Relaxed structures from a DFT study of these cases:
- trihydrido(trimethylamine)aluminium adsorbed on a full inhibitor layer of (dimethylamino)trimethylsilane (bound by SiMe3(NMe2) → SiC5H14N* + ½ H2; 1.9 per nm²) on bare Ru(0001)
- the reaction AlH3(NMe3) → AlH2(NMe3)* + H* (AlH3(NMe3) = trihydrido(trimethylamine)aluminium) at a full inhibitor layer of (dimethylamino)trimethylsilane (bound by SiMe3(NMe2) → SiC5H14N* + ½ H2; 1.9 per nm²) on bare Ru(0001)
- the reaction AlH3(NMe3) → AlH3(NMe3)* (between the inhibitors; AlH3(NMe3) = trihydrido(trimethylamine)aluminium) at a full inhibitor layer of (dimethylamino)trimethylsilane (bound by SiMe3(NMe2) → SiC5H14N* + ½ H2; 1.9 per nm²) on bare Ru(0001)
- the reaction [C5H14NSi]* + AlH3(NMe3) → H* + [C5H14NSi]AlH2(NMe3)* (AlH3(NMe3) = trihydrido(trimethylamine)aluminium) at a full inhibitor layer of (dimethylamino)trimethylsilane (bound by SiMe3(NMe2) → SiC5H14N* + ½ H2; 1.9 per nm²) on bare Ru(0001)
- trihydrido(trimethylamine)aluminium adsorbed on a full inhibitor layer of (dimethylamino)trimethylsilane (bound by SiMe3(NMe2) → SiC5H14N* + ½ H2; 1.9 per nm²), less one molecule per cell, on bare Ru(0001)
- the reaction AlH3(NMe3) → AlH2(NMe3)* + H* (AlH3(NMe3) = trihydrido(trimethylamine)aluminium) at a full inhibitor layer of (dimethylamino)trimethylsilane (bound by SiMe3(NMe2) → SiC5H14N* + ½ H2; 1.9 per nm²), less one molecule per cell, on bare Ru(0001)

They can include metastable forms and reference structures, such as a clean host or a free molecule. Learned potentials proposed many of the starting structures, and made any amorphous part.

A slab (AlC13H40N3Ru100Si2), relaxed in r2SCAN+rVV10 with the first 50 atoms held:
159
Lattice="13.485 0 0 -6.7425 11.6784 0 0 0 25" pbc="T T F"
Ru 0 1.557 6
Ru 2.697 1.557 6
Ru 5.394 1.557 6
Ru 8.091 1.557 6
Ru 10.788 1.557 6
Ru -1.349 3.893 6
Ru 1.348 3.893 6
Ru 4.045 3.893 6
Ru 6.742 3.893 6
Ru 9.439 3.893 6
Ru -2.697 6.229 6
Ru 0 6.229 6
Ru 2.697 6.229 6
Ru 5.394 6.229 6
Ru 8.091 6.229 6
Ru -4.046 8.564 6
Ru -1.349 8.564 6
Ru 1.348 8.564 6
Ru 4.045 8.564 6
Ru 6.742 8.564 6
Ru -5.394 10.9 6
Ru -2.697 10.9 6
Ru 0 10.9 6
Ru 2.697 10.9 6
Ru 5.394 10.9 6
Ru 1.348 0.779 8.126
Ru 4.045 0.779 8.126
Ru 6.742 0.779 8.126
Ru 9.439 0.779 8.126
Ru 12.136 0.779 8.126
Ru 0 3.114 8.126
Ru 2.697 3.114 8.126
Ru 5.394 3.114 8.126
Ru 8.091 3.114 8.126
Ru 10.788 3.114 8.126
Ru -1.349 5.45 8.126
Ru 1.348 5.45 8.126
Ru 4.045 5.45 8.126
Ru 6.742 5.45 8.126
Ru 9.439 5.45 8.126
Ru -2.697 7.786 8.126
Ru 0 7.786 8.126
Ru 2.697 7.786 8.126
Ru 5.394 7.786 8.126
Ru 8.091 7.786 8.126
Ru -4.046 10.121 8.126
Ru -1.349 10.121 8.126
Ru 1.348 10.121 8.126
Ru 4.045 10.121 8.126
Ru 6.742 10.121 8.126
Ru 0.002 1.569 10.249
Ru 5.394 1.555 10.249
Ru 8.09 1.561 10.246
Ru 4.048 3.898 10.248
Ru 6.744 3.891 10.227
Ru 0.005 6.222 10.247
Ru 5.395 6.234 10.227
Ru 8.088 6.223 10.247
Ru -1.338 8.56 10.225
Ru 4.037 8.567 10.246
Ru 0.01 10.891 10.249
Ru 2.695 1.565 10.254
Ru 10.784 1.556 10.256
Ru -1.339 3.888 10.254
Ru 1.344 3.888 10.261
Ru 9.438 3.895 10.255
Ru -2.705 6.231 10.265
Ru 2.69 6.228 10.253
Ru -4.042 8.56 10.255
Ru 1.35 8.574 10.262
Ru 6.746 8.558 10.264
Ru -5.397 10.91 10.251
Ru -2.685 10.893 10.25
Ru 2.69 10.891 10.257
Ru 5.39 10.899 10.263
Ru 1.34 0.751 12.331
Ru 4.055 0.788 12.282
Ru 6.737 0.829 12.274
Ru 9.458 0.798 12.289
Ru 12.107 0.756 12.279
Ru 2.732 3.134 12.31
Ru 5.411 3.123 12.296
Ru 8.084 3.114 12.302
Ru 10.755 3.13 12.289
Ru 6.682 5.403 12.322
Ru 9.48 5.418 12.34
Ru -1.355 5.455 12.288
Ru 1.367 5.473 12.29
Ru 4.046 5.463 12.297
Ru -2.642 7.765 12.297
Ru -0.003 7.754 12.298
Ru 2.708 7.752 12.292
Ru 5.359 7.783 12.298
Ru -4.042 10.142 12.281
Ru -1.376 10.145 12.326
Ru 4.067 10.122 12.295
Ru 6.712 10.118 12.297
Ru -0.01 3.105 12.397
Ru 1.343 10.136 12.398
Ru 8.073 7.846 12.475
H -3.984 7.058 13.335
H 7.789 8.244 14.079
C 1.308 0.357 14.435
Al 7.619 6.309 14.427
C -1.739 10.483 14.404
H 3.011 3.582 14.489
H 9.185 0.4 14.641
H 0.17 7.379 14.552
N -0.12 3.024 14.686
H 11.241 3.055 14.666
H -2.644 9.956 14.749
N 1.29 10.297 14.691
H -6.269 11.381 14.73
H -1.857 11.545 14.676
H 7.43 0.66 14.777
H 11.959 1.431 14.799
H -4.511 11.538 14.77
H 0.892 4.878 14.899
H -0.879 4.984 14.868
H 4.555 7.066 14.892
H 2.307 8.455 14.942
H 3.345 9.891 14.919
C 8.258 0.019 15.101
C -1.423 2.475 15.116
C -0.03 4.393 15.233
H 5.488 8.534 15.224
Si 1.212 1.96 15.335
C 2.385 9.495 15.27
Si -0.327 9.745 15.335
C 2.793 2.953 15.373
H -1.346 7.507 15.444
C -0.319 7.881 15.406
H 3.649 2.283 15.496
H 8.723 5.768 15.469
C 5.153 7.585 15.647
H 5.285 4.952 15.723
N 6.321 6.76 15.999
H 8.367 0.1 16.191
H 11.952 2.533 16.208
H 2.773 3.645 16.222
H -0.065 4.386 16.333
H 0.209 7.537 16.303
H 2.366 9.538 16.37
C 5.859 5.451 16.506
H 4.541 7.771 16.539
H 7.444 8.414 16.652
H 6.726 4.84 16.759
C 7.099 7.457 17.045
C 0.804 1.631 17.149
C -0.413 10.317 17.132
H -0.553 11.396 17.221
H -0.035 0.943 17.268
H 7.961 6.851 17.316
H 5.234 5.591 17.396
H 1.68 1.156 17.602
H -1.285 9.839 17.587
H 0.591 2.534 17.728
H 0.458 10.034 17.73
H 6.47 7.632 17.925

A slab (C10H28N2Ru100Si2), relaxed in r2SCAN+rVV10 with the first 50 atoms held:
142
Lattice="13.485 0 0 -6.7425 11.6784 0 0 0 25" pbc="T T F"
Ru 0 1.557 6
Ru 2.697 1.557 6
Ru 5.394 1.557 6
Ru 8.091 1.557 6
Ru 10.788 1.557 6
Ru -1.349 3.893 6
Ru 1.348 3.893 6
Ru 4.045 3.893 6
Ru 6.742 3.893 6
Ru 9.439 3.893 6
Ru -2.697 6.229 6
Ru 0 6.229 6
Ru 2.697 6.229 6
Ru 5.394 6.229 6
Ru 8.091 6.229 6
Ru -4.046 8.564 6
Ru -1.349 8.564 6
Ru 1.348 8.564 6
Ru 4.045 8.564 6
Ru 6.742 8.564 6
Ru -5.394 10.9 6
Ru -2.697 10.9 6
Ru 0 10.9 6
Ru 2.697 10.9 6
Ru 5.394 10.9 6
Ru 1.348 0.779 8.126
Ru 4.045 0.779 8.126
Ru 6.742 0.779 8.126
Ru 9.439 0.779 8.126
Ru 12.136 0.779 8.126
Ru 0 3.114 8.126
Ru 2.697 3.114 8.126
Ru 5.394 3.114 8.126
Ru 8.091 3.114 8.126
Ru 10.788 3.114 8.126
Ru -1.349 5.45 8.126
Ru 1.348 5.45 8.126
Ru 4.045 5.45 8.126
Ru 6.742 5.45 8.126
Ru 9.439 5.45 8.126
Ru -2.697 7.786 8.126
Ru 0 7.786 8.126
Ru 2.697 7.786 8.126
Ru 5.394 7.786 8.126
Ru 8.091 7.786 8.126
Ru -4.046 10.121 8.126
Ru -1.349 10.121 8.126
Ru 1.348 10.121 8.126
Ru 4.045 10.121 8.126
Ru 6.742 10.121 8.126
Ru 2.695 1.564 10.24
Ru 5.396 1.568 10.245
Ru 8.095 1.558 10.245
Ru 6.74 3.893 10.247
Ru -0.003 6.226 10.248
Ru -1.345 8.559 10.225
Ru 4.046 8.567 10.248
Ru -2.698 10.888 10.249
Ru 0.007 10.889 10.249
Ru 5.386 10.891 10.244
Ru 0.006 1.569 10.253
Ru 10.776 1.561 10.252
Ru -1.341 3.887 10.259
Ru 1.348 3.888 10.263
Ru 4.045 3.894 10.255
Ru 9.438 3.897 10.262
Ru -2.699 6.226 10.253
Ru 2.696 6.228 10.256
Ru 5.393 6.23 10.252
Ru 8.092 6.23 10.252
Ru -4.05 8.566 10.251
Ru 1.341 8.57 10.26
Ru 6.741 8.558 10.26
Ru -5.385 10.908 10.256
Ru 2.687 10.896 10.258
Ru 12.125 0.748 12.293
Ru 1.298 0.761 12.337
Ru 4.042 0.768 12.3
Ru 6.721 0.798 12.299
Ru 9.441 0.803 12.295
Ru 2.721 3.119 12.295
Ru 8.098 3.126 12.303
Ru 10.749 3.124 12.299
Ru 5.383 3.154 12.301
Ru 4.048 5.448 12.306
Ru 6.74 5.442 12.304
Ru -1.363 5.48 12.292
Ru 1.355 5.471 12.294
Ru 9.442 5.456 12.304
Ru -2.703 7.787 12.299
Ru -0.02 7.761 12.289
Ru 2.712 7.768 12.294
Ru 5.387 7.778 12.308
Ru 8.097 7.783 12.305
Ru -4.044 10.08 12.303
Ru 4.042 10.093 12.287
Ru 6.76 10.112 12.319
Ru -1.354 10.167 12.332
Ru 0.012 3.145 12.407
Ru 1.372 10.093 12.413
C 0.048 0.231 14.037
C -1.178 11.519 14.024
H 12.396 0.455 14.156
H 6.341 0.695 14.168
H 4.648 0.294 14.462
H 6.867 10.885 14.473
N 0.009 3.115 14.725
N 1.314 10.086 14.727
H 11.43 2.6 14.846
H -1.714 4.337 14.817
H 3.22 10.98 14.847
H 8.62 0.457 14.876
H 3.054 2.026 14.937
H 1.887 4.094 14.939
H 0.477 5.165 14.907
H -1.116 7.956 14.856
H 1.236 7.971 14.925
H 2.865 8.664 14.933
C -1.369 3.374 15.207
C 2.209 11.154 15.23
Si 0.619 1.493 15.291
C 0.855 4.202 15.272
C 1.834 8.812 15.277
Si -0.413 10.344 15.264
C -1.273 8.729 15.613
H -2.352 8.917 15.637
C 2.435 1.552 15.703
H 2.776 0.517 15.805
H -1.407 3.405 16.302
H 2.243 11.158 16.327
H 0.822 4.212 16.372
H 1.833 8.828 16.377
H -0.974 8.34 16.592
H 2.599 2.057 16.659
H 6.771 0.579 16.836
H 12.175 0.936 16.807
C -0.234 1.09 16.917
C -0.37 11.245 16.913
H 0.193 0.16 17.302
H -1.397 11.324 17.282
H -0.076 1.859 17.678
H 0.204 10.706 17.673

A slab (AlC13H40N3Ru100Si2), relaxed in r2SCAN+rVV10 with the first 50 atoms held:
159
Lattice="13.485 0 0 -6.7425 11.6784 0 0 0 25" pbc="T T F"
Ru 0 1.557 6
Ru 2.697 1.557 6
Ru 5.394 1.557 6
Ru 8.091 1.557 6
Ru 10.788 1.557 6
Ru -1.349 3.893 6
Ru 1.348 3.893 6
Ru 4.045 3.893 6
Ru 6.742 3.893 6
Ru 9.439 3.893 6
Ru -2.697 6.229 6
Ru 0 6.229 6
Ru 2.697 6.229 6
Ru 5.394 6.229 6
Ru 8.091 6.229 6
Ru -4.046 8.564 6
Ru -1.349 8.564 6
Ru 1.348 8.564 6
Ru 4.045 8.564 6
Ru 6.742 8.564 6
Ru -5.394 10.9 6
Ru -2.697 10.9 6
Ru 0 10.9 6
Ru 2.697 10.9 6
Ru 5.394 10.9 6
Ru 1.348 0.779 8.126
Ru 4.045 0.779 8.126
Ru 6.742 0.779 8.126
Ru 9.439 0.779 8.126
Ru 12.136 0.779 8.126
Ru 0 3.114 8.126
Ru 2.697 3.114 8.126
Ru 5.394 3.114 8.126
Ru 8.091 3.114 8.126
Ru 10.788 3.114 8.126
Ru -1.349 5.45 8.126
Ru 1.348 5.45 8.126
Ru 4.045 5.45 8.126
Ru 6.742 5.45 8.126
Ru 9.439 5.45 8.126
Ru -2.697 7.786 8.126
Ru 0 7.786 8.126
Ru 2.697 7.786 8.126
Ru 5.394 7.786 8.126
Ru 8.091 7.786 8.126
Ru -4.046 10.121 8.126
Ru -1.349 10.121 8.126
Ru 1.348 10.121 8.126
Ru 4.045 10.121 8.126
Ru 6.742 10.121 8.126
Ru -1.341 3.893 10.248
Ru 4.049 3.9 10.243
Ru 6.748 3.891 10.241
Ru 5.386 6.234 10.241
Ru 8.091 6.229 10.235
Ru -4.035 8.557 10.243
Ru -1.345 8.563 10.242
Ru 4.039 8.567 10.245
Ru 6.734 8.56 10.247
Ru -2.68 10.896 10.245
Ru 0.004 1.565 10.252
Ru 2.689 1.563 10.26
Ru 5.393 1.559 10.256
Ru 8.089 1.561 10.254
Ru 10.787 1.552 10.262
Ru 1.344 3.888 10.259
Ru 9.438 3.892 10.251
Ru -2.694 6.232 10.256
Ru 0.003 6.222 10.256
Ru 2.691 6.226 10.262
Ru 1.347 8.572 10.26
Ru -5.395 10.914 10.251
Ru 0.008 10.887 10.255
Ru 2.689 10.889 10.257
Ru 5.383 10.906 10.253
Ru 1.345 0.764 12.346
Ru 4.051 0.792 12.281
Ru 6.739 0.817 12.276
Ru 9.462 0.791 12.291
Ru 12.114 0.752 12.28
Ru 2.733 3.134 12.312
Ru 5.401 3.083 12.292
Ru 8.089 3.072 12.299
Ru 10.77 3.091 12.284
Ru -1.332 5.466 12.283
Ru 1.36 5.472 12.292
Ru 4.014 5.469 12.296
Ru -2.675 7.771 12.296
Ru -0.005 7.759 12.3
Ru 2.712 7.754 12.294
Ru 5.355 7.8 12.301
Ru -4.026 10.114 12.288
Ru -1.372 10.145 12.341
Ru 4.078 10.116 12.295
Ru 6.698 10.108 12.304
Ru -0.012 3.113 12.399
Ru 6.646 5.397 12.365
Ru 9.529 5.4 12.393
Ru 8.092 7.881 12.351
Ru 1.355 10.13 12.402
H 8.076 9.256 13.447
H 6.51 5.205 14.048
H 9.599 5.213 14.097
Al 8.06 6.246 14.12
C -1.646 10.516 14.437
C 1.361 0.477 14.473
H 3.034 3.671 14.488
H 9.327 0.321 14.642
H 0.191 7.385 14.569
H 11.237 3.047 14.664
N -0.128 3.084 14.704
N 1.376 10.259 14.705
H -1.737 11.584 14.693
H 7.59 0.639 14.848
H 12 1.453 14.842
H -0.927 5.033 14.831
H -2.567 10.023 14.789
H -6.197 11.477 14.761
H -4.443 11.672 14.783
H 0.841 4.96 14.896
H 2.341 8.378 14.91
H 3.423 9.776 14.895
C -1.414 2.506 15.137
C 1.662 11.644 15.131
C -0.075 4.462 15.224
C 2.454 9.409 15.253
Si 1.234 2.071 15.368
C 2.794 3.094 15.399
H -1.325 7.543 15.445
C -0.288 7.889 15.426
Si -0.247 9.754 15.357
H 3.648 2.436 15.581
H 6.92 8.384 15.784
H 5.876 6.963 15.944
H -4.172 8.163 15.963
N 7.946 6.564 16.077
H 8.558 0.018 16.218
H 11.951 2.585 16.227
H 2.748 3.832 16.208
H -0.125 4.476 16.324
H -3.446 6.583 16.319
C 6.777 7.447 16.324
H 0.223 7.523 16.324
H 6.864 4.794 16.438
H 2.456 9.434 16.355
C 9.19 7.235 16.524
H 8.626 4.629 16.558
C 7.778 5.275 16.786
C 0.824 1.76 17.187
C -0.294 10.32 17.16
H 0.002 1.051 17.314
H -0.37 11.404 17.255
H 6.681 7.638 17.397
H 9.132 7.448 17.595
H -1.189 9.892 17.622
H 1.707 1.318 17.658
H 0.581 2.668 17.747
H 0.565 9.984 17.748
H 7.722 5.447 17.865

A slab (AlC13H40N3Ru100Si2), relaxed in r2SCAN+rVV10 with the first 50 atoms held:
159
Lattice="13.485 0 0 -6.7425 11.6784 0 0 0 25" pbc="T T F"
Ru 0 1.557 6
Ru 2.697 1.557 6
Ru 5.394 1.557 6
Ru 8.091 1.557 6
Ru 10.788 1.557 6
Ru -1.349 3.893 6
Ru 1.348 3.893 6
Ru 4.045 3.893 6
Ru 6.742 3.893 6
Ru 9.439 3.893 6
Ru -2.697 6.229 6
Ru 0 6.229 6
Ru 2.697 6.229 6
Ru 5.394 6.229 6
Ru 8.091 6.229 6
Ru -4.046 8.564 6
Ru -1.349 8.564 6
Ru 1.348 8.564 6
Ru 4.045 8.564 6
Ru 6.742 8.564 6
Ru -5.394 10.9 6
Ru -2.697 10.9 6
Ru 0 10.9 6
Ru 2.697 10.9 6
Ru 5.394 10.9 6
Ru 1.348 0.779 8.126
Ru 4.045 0.779 8.126
Ru 6.742 0.779 8.126
Ru 9.439 0.779 8.126
Ru 12.136 0.779 8.126
Ru 0 3.114 8.126
Ru 2.697 3.114 8.126
Ru 5.394 3.114 8.126
Ru 8.091 3.114 8.126
Ru 10.788 3.114 8.126
Ru -1.349 5.45 8.126
Ru 1.348 5.45 8.126
Ru 4.045 5.45 8.126
Ru 6.742 5.45 8.126
Ru 9.439 5.45 8.126
Ru -2.697 7.786 8.126
Ru 0 7.786 8.126
Ru 2.697 7.786 8.126
Ru 5.394 7.786 8.126
Ru 8.091 7.786 8.126
Ru -4.046 10.121 8.126
Ru -1.349 10.121 8.126
Ru 1.348 10.121 8.126
Ru 4.045 10.121 8.126
Ru 6.742 10.121 8.126
Ru 2.69 1.563 10.24
Ru -1.342 3.888 10.25
Ru 4.041 3.892 10.245
Ru 6.745 3.886 10.233
Ru -2.695 6.234 10.249
Ru 5.384 6.24 10.242
Ru 8.089 6.233 10.242
Ru -4.045 8.565 10.245
Ru -1.345 8.561 10.23
Ru -5.381 10.912 10.245
Ru -2.694 10.892 10.249
Ru 5.381 10.899 10.25
Ru 0.005 1.57 10.254
Ru 5.391 1.565 10.253
Ru 8.095 1.558 10.251
Ru 10.781 1.558 10.255
Ru 1.346 3.885 10.263
Ru 9.434 3.891 10.257
Ru 0 6.224 10.253
Ru 2.691 6.225 10.261
Ru 6.733 8.548 10.254
Ru 1.344 8.571 10.258
Ru 4.04 8.569 10.252
Ru 0.008 10.887 10.252
Ru 2.686 10.894 10.257
Ru 1.298 0.765 12.34
Ru 4.033 0.765 12.297
Ru 6.722 0.8 12.299
Ru 9.444 0.801 12.292
Ru 12.124 0.757 12.301
Ru 2.722 3.117 12.295
Ru 5.362 3.117 12.29
Ru 8.102 3.073 12.298
Ru 10.762 3.089 12.291
Ru 4.009 5.449 12.298
Ru -1.325 5.483 12.286
Ru 1.351 5.47 12.296
Ru -2.655 7.799 12.296
Ru -0.016 7.76 12.286
Ru 2.714 7.765 12.295
Ru 5.355 7.796 12.307
Ru -4.022 10.104 12.318
Ru 4.043 10.089 12.289
Ru 6.722 10.127 12.294
Ru -1.354 10.163 12.332
Ru 0.009 3.147 12.409
Ru 6.647 5.387 12.354
Ru 9.527 5.403 12.372
Ru 8.085 7.885 12.384
Ru 1.374 10.093 12.413
H -4.796 8.916 13.626
C 0.048 0.25 14.049
H 6.499 5.145 14.02
C -1.179 11.525 14.03
H 9.64 5.266 14.071
Al 8.041 6.213 14.12
H 12.398 0.477 14.171
H 6.331 0.71 14.166
H 4.641 0.295 14.46
H 6.866 10.903 14.479
N 0.018 3.129 14.752
H -1.698 4.348 14.826
N 1.311 10.09 14.753
H 8.622 0.458 14.897
H 3.067 2.043 14.95
H 11.442 2.613 14.868
H 0.483 5.177 14.937
H -1.155 7.98 14.899
H 1.221 7.976 14.945
H 3.218 10.982 14.863
H 1.894 4.112 14.951
H 2.849 8.662 14.966
C -1.358 3.388 15.228
Si 0.632 1.506 15.291
C 0.864 4.214 15.297
C 1.818 8.815 15.306
Si -0.411 10.365 15.266
C 2.209 11.156 15.253
C -1.3 8.767 15.644
H -2.37 9.003 15.641
C 2.448 1.566 15.714
H 2.792 0.53 15.81
H 5.831 6.207 16.116
N 7.941 6.249 16.107
H 6.542 7.828 16.076
H 7.26 4.257 16.215
H -4.546 8.096 16.216
H -1.397 3.427 16.326
H 9.021 4.449 16.312
H -3.485 6.678 16.279
H 0.841 4.215 16.398
H 1.808 8.833 16.407
H 2.247 11.159 16.351
C 6.635 6.83 16.508
C 8.064 4.867 16.628
C 9.048 7.089 16.619
H -1.025 8.393 16.636
H 2.606 2.067 16.674
H 6.774 0.603 16.837
H 12.201 0.939 16.828
C -0.21 1.109 16.933
C -0.371 11.27 16.922
H 0.233 0.19 17.329
H -1.399 11.356 17.286
H 6.575 6.881 17.599
H -0.058 1.889 17.686
H 8.004 4.875 17.72
H 9.023 7.117 17.713
H 0.202 10.735 17.685
